aqueous-phase [Ga(CHO2)(H2O)5]2+, octahedral, singlet, ligand bound by 1 carboxyl O; ligand, in any protonation state: formate | ωB97M-V/SMD//B3LYP-D4 with no outer waters | Ga–O(carboxyl) Wiberg bond index: 0.49 | Ga–Ow Wiberg bond index (min): 0.38 | largest Ga–O(water) Wiberg bond index: 0.42
aqueous-phase [Ga(C6H4NO2)(H2O)4]2+, octahedral, singlet, ligand bound by 1 carboxyl O and 1 ring N; ligand, in any protonation state: picolinate | ωB97M-V/SMD//B3LYP-D4 with no outer waters | Ga–O(carboxyl) Wiberg bond index: 0.47 | Wiberg index of the bond between gallium and the ligand's endocyclic nitrogen: 0.44 | Ga–Ow Wiberg bond index (min): 0.37 | largest Ga–O(water) Wiberg bond index: 0.40